With PBEsol, we obtain for matlockite-type BaFBr (-1.2% uniaxial strain along [110]) (remark: without LO-TO splitting) a highest optical phonon frequency at Γ of 264 cm^-1.